DFT results

Q: What does DFT (PBE) give for neutral Al on the Cd site (Al_Cd) in Ti4CdAlC2 (titanium cadmium aluminum carbide) (P-6m2, #187) (supercell size: 32 atoms)?
A: The density of states within about 0.4 eV of the Fermi level is 0.506 states/eV per atom.

Q: What does PW91 give for Nb substituting for Ta (Nb_Ta) (next to 4 Mo, 5 Ta and 5 W) in intermetallic Ta2W2Mo (I4mm, #107) (10% Nb doping, +3% biaxial strain in the (001) plane)?
A: The density of states within about 0.4 eV of the Fermi level is 0.585 states/eV per atom.

Q: What does DFT-LDA give for intermetallic CaBi2Pb (P4/mmm, #123)?
A: The density of states within about 0.4 eV of the Fermi level is 0.539 states/eV per atom.

Q: What does DFT (PBE) give for Pb substituting for In (Pb_In) (next to 9 In and 3 Sn) in intermetallic Ag3In3Sn2 (P3m1, #156) (substitution level 1/12)?
A: The density of states within about 0.4 eV of the Fermi level is 0.386 states/eV per atom.

Q: What does DFT-LDA give for vanadium substituting for Ti (next to 6 N) in Ti2Nb2CN3 (Pmmm, #47) (substitution level 1/8)?
A: The density of states within about 0.4 eV of the Fermi level is 0.444 states/eV per atom, the spin polarisation near the Fermi level is 4.64 %, the net spin moment of the cell is 0.961 μB and the largest spin moment on one atom is 0.770 μB.

Q: What does DFT (PBEsol) give for a neutral P vacancy (site 1 of 2) in SrZrNi4P4 (C2/m) (30-atom cell)?
A: The density of states within about 0.4 eV of the Fermi level is 0.448 states/eV per atom.

Task: estimate the DFT (PBE) result for δ-Ni2Si.
Answer: density of states within about 0.4 eV of the Fermi level 0.424 states/eV per atom

Q: What does DFT (PBE) give for gamma-PtBi2?
A: The density of states within about 0.4 eV of the Fermi level is 0.428 states/eV per atom.

Task: estimate the PW91 result for neutral Si on the Ge site (Si_Ge) in WMoGeSi3 (P4mm, #99) (supercell size: 24 atoms).
Answer: density of states within about 0.4 eV of the Fermi level 0.138 states/eV per atom

Task: estimate the r2SCAN meta-GGA result for α-ZrSi.
Answer: density of states within about 0.4 eV of the Fermi level 0.288 states/eV per atom

Task: estimate the revPBE+D3 result for Ga2AlPSb2 (P3m1, #156).
Answer: density of states within about 0.4 eV of the Fermi level 0.047 states/eV per atom

Q: What does DFT (PBEsol) give for a neutral vacant Ti site (Va_Ti) in TiWN (titanium tungsten nitride) (P3m1, #156) (supercell size: 27 atoms) (remark: doubtful: the average over energy may be far from the value at the Fermi level itself, and can even change the other way)?
A: The density of states within about 0.4 eV of the Fermi level is 0.403 states/eV per atom.

Task: estimate the r2SCAN meta-GGA result for a neutral O interstitial defect (O_i) in lithium-intercalated graphite (LiC6) (supercell size: 42 atoms) (remark: doubtful).
Answer: density of states within about 0.4 eV of the Fermi level 0.137 states/eV per atom

Task: estimate the DFT (PBEsol) result for a neutral vacant Ir site (Va_Ir) in intermetallic IrCu7 (P4/mmm, #123) (supercell size: 32 atoms).
Answer: density of states within about 0.4 eV of the Fermi level 0.469 states/eV per atom

Q: What does SCAN give for B substituting for Si (site 3 of 4) in Sn2Si4C5Ge (Cm) (25% B) (remark: doubtful)?
A: The density of states within about 0.4 eV of the Fermi level is 0.057 states/eV per atom.

Q: What does DFT (PBE) give for Hf substituting for Nb (Hf_Nb) (6-fold site) in Nb3B2 (niobium boride) (P4/mbm, #127) (substitution level 1/18)?
A: The density of states within about 0.4 eV of the Fermi level is 0.352 states/eV per atom.

Q: What does vdW-DF give for Hg substituting for Ga in LiAg2Ga (Fm-3m) (1 in 8)?
A: The density of states within about 0.4 eV of the Fermi level is 0.264 states/eV per atom.

Task: estimate the rev-vdW-DF2 result for Hf5ZrN6 (P-6m2).
Answer: density of states within about 0.4 eV of the Fermi level 0.230 states/eV per atom

Q: What does DFT-LDA give for a neutral O interstitial defect (O_i) in MoSi2-type Hf2Cu (supercell size: 27 atoms)?
A: The density of states within about 0.4 eV of the Fermi level is 0.592 states/eV per atom.

Q: What does DFT (PBE) give for C substituting for B (site 2 of 2) in MgAl3B8 (P6/mmm) (12.5% C)?
A: The density of states within about 0.4 eV of the Fermi level is 0.142 states/eV per atom.

Task: estimate the AM05 result for intermetallic HfAl (P4/mmm, #123).
Answer: density of states within about 0.4 eV of the Fermi level 0.719 states/eV per atom

Task: estimate the DFT-LDA result for Al2InGaN3As (Amm2, #38) (remark: doubtful: the k-mesh, or the interpolation on it, may be too coarse).
Answer: density of states within about 0.4 eV of the Fermi level 0.086 states/eV per atom

Q: What does RPBE give for Ba2Pb2Zr3NbO12 (I4mm, #107) (remark: doubtful)?
A: The density of states within about 0.4 eV of the Fermi level is 0.182 states/eV per atom.

Q: What does DFT (PBEsol) give for a neutral vacant Ta site (Va_Ta) (site 2 of 3) in HfTaCN (P1, #1) (supercell size: 24 atoms)?
A: The density of states within about 0.4 eV of the Fermi level is 0.292 states/eV per atom.